DFT results

1. orthorhombic In₅Au₈Ni (Amm2): PBEsol+DMFT maximum long-time d-shell magnetic moment in the paramagnetic phase 0.165 μ_B, maximum instantaneous local moment of a d shell 0.980 μ_B, QP mass enhancement 1.182